As1 Bi1 K6 [P$\bar{6}$m2, No. 187], (10$\bar{1}$0) plane strained biaxially by +0.5% by HSE06 hybrid DFT => lattice constant c 10.70 Å, density 2.566 g/cm³, mean distance to the nearest neighbour 3.459 Å, shortest distance from Bi to its first shell of neighbours 3.468 Å, longest distance from Bi to its first shell of neighbours 3.975 Å, strain normal to the (10-10) plane -0.340 %
Ag1 F6 Pt1 Tl1 [P312, No. 149] by r2SCAN meta-GGA (remark: doubtful: two programs disagree under PBEsol) => lattice constant c 5.227 Å